Computed values

Ga3RuMg2 (R-3m, no. 166), Al(Ga) center, sublattice concentration 1/12 by r2SCAN meta-GGA → unit-cell parameter a 5.236 Å, cell length c 12.43 Å, mean distance between the dopant and its 12 nearest neighbours 2.813 Å, relative change in volume per atom 0.031 %
AlTa4Si(100) surface (I422, no. 97), film thickness 6.2 Å by HSE12s → workfunction 3.80 eV
Pt2Ge (P31m, no. 157), Ti(Ge) center (site 1 of 2), sublattice concentration 1/9 by BEEF-vdW → N(E) within ~0.4 eV of EF 0.298 states/eV per atom
InLiFr2Cl6 (Fm-3m, no. 225), V(Cl)^× center, 30-atom supercell by DFT (PBEsol) → total magnetization of the cell 1 μ_B, maximum spin magnetic moment on a single atom 0.272 μ_B